DFT results

At the HSE06@PBE level, CsRbH2 (P4/mmm) (+1.2% biaxial strain in the (110) plane) shows a calculated lowest direct bandgap of 3.818 eV.